Computed values

formula	system	method	kinetic energy of the O along the normal (at 66.72 fs) [eV]	kinetic energy of the O along the normal (at 98.32 fs) [eV]
2×1-reconstructed Si0.5Ge0.5(100) with one H on each dimer atom, modified by adding O at 6.5 per nm²	recoil ejection of O from the surface, kick along the outward normal to the O atom, which has 1 O-Ge and 1 O-Si bonds to the surface and lies 1.23 Å below the highest atom, 1.22 nm² cell at 0 K, one trajectory after a recoil of 11.4 eV	r2SCAN molecular dynamics	0.25	0.17